LaLuAl2O6 in Imm2 by PBEsol => energy of formation -3.40 eV/atom
ordered In0.75Ga0.25Se0.75S0.25 in P3m1, under biaxial strain of +1.5% in the (0001) plane by PBE+D3(BJ) => strain normal to the (0001) plane -1.164 %
GaAu2Gd2As in P-6m2 by PBEsol (remark: doubtful) => spin polarisation near the Fermi level 16.43 %
lithium metavanadate in C2/c by PBE+U => largest spin moment on one atom 0.000 μB